First-principles data

We ran r2SCAN meta-GGA on Eu2SnSeTe2 (Immm) and found that its total magnetic moment per atom is 2.3 μ_B/atom.